Calculations on B4 magnesium selenide with HSE06 hybrid DFT yield a computed bandgap energy of 3.64 eV. As measured, MgSe (zincblende, F-43m) has a band gap of 4.0 eV.